Simulation summary

3C-SiC, Pt_{C} defect, charge state +2 by DFT-HSE06 (remark: from a small supercell, whose images affect the defect strongly) → separation between the platinum atom and each of its 4 nearest silicon atoms 2.23 Å, harmonic platinum–silicon stretch constant for the 4 closest silicon atoms 16.1 eV/Å²